First-principles data

trigonal VSnPtSe6 (P3m1, no. 156), +2% biaxial strain in the (0001) plane / r2SCAN / calculated band gap: 0.0 eV
monoclinic TiWO5 (Pm, no. 6), at 2.5 GPa / r2SCAN0 / calculated band gap: 3.4 eV
rhombohedral Ga3Al2As4Sb (R3m, no. 160), +2.4% biaxial strain in the (0001) plane / r2SCAN / calculated band gap: 0.3 eV
Sr2MoMnO6 (P4/mmm) / LDA / calculated band gap: 0.0 eV
Sr2OI2 (Cmmm) / r2SCAN / calculated band gap: 2.9 eV
monoclinic MgCd2ZnO4 (Pm, no. 6), +3.6% biaxial strain in the (001) plane / LAK / calculated band gap: 1.2 eV
hexagonal NiCuIn (P63/mmc, no. 194) / PBEsol / calculated band gap: 0.0 eV
trigonal Li2RhScO4 (P-3m1, no. 164) / HSE06 / calculated band gap: 2.9 eV